Simulation summary

r²SCAN run on Sr₂CrO₂Cl₂ in I4/mmm, tetragonal, at the lattice parameters of Sr₂CoO₂Cl₂ finished: mean nearest-neighbour distance = 2.422 Å, average nearest-neighbor distance at the 4-coordinate Cr site = 2.016 Å